DFT results

NaCl-type magnesium selenide, -3% (001) biaxial strain, out-of-plane dimension fixed by QSGW → theoretical band gap 3.55 eV [experiment: unstrained MgSe (zinc blende, F-43m): band gap 4.05 eV (300 K)]